Compound, Symmetry, Method, Mass density [g cm⁻³], Energy above the convex hull of competing phases [meV/atom], Cohesive energy [eV atom⁻¹], DOS at EF [per eV per atom]
ZrCuBe, "P6₃/mmc, no. 194", r²SCAN, 6.18, 98, 4.59, 0.83